Simulation summary

Calculations on the sodium copper telluride NaCuTe (space group P4/nmm, tetragonal) with r2SCAN with spin–orbit coupling yield a undoped conductivity over relaxation time (600 K) of 9e-05 ×10¹⁸ per Ω m s and a undoped conductivity over relaxation time (900 K) of 0.0059 ×10¹⁸ per Ω m s. Calculations on the yttrium uranium oxide Y6UO12 (space group R-3, rhombohedral) (T = 300 K) with DFT-r2SCAN yield a cubic forces at classical thermal displacements percent of harmonic of 14, a four phonon percent of heat carrying phonons scattering of 12 and a tunnelling percent of conductivity of 10. Calculations on ZnMnO(AsO4) (space group Pnma, orthorhombic) with DFT-HSE06 yield an electronic permittivity of 3.59, a refractive index of 1.89, a birefringence of 0.270, a reflectance below the gap of 0.095 and an electronic polarisability of 11.2 Å³ per formula unit. With r2SCAN+rVV10 and r2SCAN, we obtain for Sr2GeSe2S2 (space group Ama2, orthorhombic) (remark: signs depend on the cell's orientation) a piezoelectric strain coefficient (d15) of -21.5 pC/N, a piezoelectric strain coefficient (d24) of -1.8 pC/N, a piezoelectric strain coefficient (d31) of -8.4 pC/N, a piezoelectric strain coefficient (d32) of -1.9 pC/N and a piezoelectric strain coefficient (d33) of 6.9 pC/N.